DFT results

Formula & Symmetry & Theory & D(E) averaged from about 0.2 eV below to about 0.2 eV above E$_F$ [states/eV per atom] \\
\hline
Pb2 Se3 & R$\bar{3}$c & TPSS & 0.843 \\